DFT results

| Formula | System | Method | Remark | Core-level C 1s binding-energy shift (relative to C bonded to H, O and 2 C in gaseous Ti(OiPr)4) [eV] |
|---|---|---|---|---|
| hydroxylated wurtzite ZnO(10-10) (OH_t 3.0 nm⁻², OH_br 3.0 nm⁻², H$_{2}$O 3.0 nm⁻²) | C atom (in C9H21O3Ti; bonded to H, O and 2 C; one of 3 alike) of the adsorbed product of the step O-H* + Ti(OiPr)4 → O-Ti(OiPr)3* + iPrOH, adsorption density 0.75 nm⁻² | PBEsol ΔSCF on r²SCAN+rVV10 geometries | not checked against measurements; the product may have lower forms | -0.69 |
| surface-hydroxylated m-HfO$_{2}$(-111) (2.3 OH_t and 2.3 OH_br per nm²) | C atom (bonded to H, O and 2 C; one of 4 alike) of intact adsorbed Ti(OiPr)4, adsorption density 0.57 nm⁻² | PBEsol ΔSCF on r²SCAN+rVV10 geometries | not checked against measurements | -0.56 |